formula, functional, interface energy [J m⁻²]
Sc3Si5 on Si(111), r2SCAN, 0.625
K/GaP(001) stack, r2SCAN, 0.0165
Nb on Ga2AsSb(110), r2SCAN, 0.353
IrGe/SiGe(001) stack, r2SCAN, 0.749
CaGe/Ge(111) stack, r2SCAN, 0.647
Ru₂Si/SiGe(110) stack, r2SCAN, -0.00783
TiGe2 on Si(001), r2SCAN, 1.01
Ca on Si(110), r2SCAN, -0.849